Compound, Space group, System, Functional, Calculated E_gap [eV]
In2Ga2PAs3, Cmm2, "ordering with P1 symmetry, 67% of pairs unlike", HSE, 0.9